TaCrC (space group P3m1), under biaxial strain of +1.5% in the (11-20) plane, other dimensions fixed
functional: DFT (PBEsol)
softest optical mode frequency at q = 0 (negative if unstable): 192.4 cm-1

SnGe3C2 (space group P3m1), under 7.5 GPa pressure
functional: DFT (PBEsol)
softest optical mode frequency at q = 0 (negative if unstable): 58.48 cm-1

MoSTe (space group Cm), +1.5% uniaxial strain along [010]
functional: rVV10
softest optical mode frequency at q = 0 (negative if unstable): 76.00 cm-1

cyclohexaselenium (selenium), under 4 GPa pressure
functional: HSE06+D3
softest optical mode frequency at q = 0 (negative if unstable): 92.79 cm-1

lead metasilicate (space group Pm-3m), (001) in-plane biaxial strain of -1.5%
functional: DFT (PBEsol)
remark: doubtful: two programs disagree under PBEsol
softest optical mode frequency at q = 0 (negative if unstable): 69.87 cm-1

SrAgO2 (space group P4/mmm)
functional: MACE-MPA-0 (machine-learned potential)
softest optical mode frequency at q = 0 (negative if unstable): 66.40 cm-1

Sn6STe5 (space group P-3m1), (10-10) in-plane biaxial strain of -3%
functional: DFT (r2SCAN)
softest optical mode frequency at q = 0 (negative if unstable): -70.10 cm-1

Ag3Cu (space group Pm-3m)
functional: PET-OMAD-S (machine-learned potential)
softest optical mode frequency at q = 0 (negative if unstable): 114.8 cm-1